DFT results

Formula	System	Functional	Vacuum work function [eV]
calcium palladium silver silicide (CaPdAgSi2)	(100)-cut slab, ~10 Å thick	DFT-PBEsol	4.17
intermetallic ZrAg4	(110)-cut slab, roughly 14 Å in thickness, a {210} face of the cubic parent, outermost silver substituted with gold	DFT-r2SCAN	4.79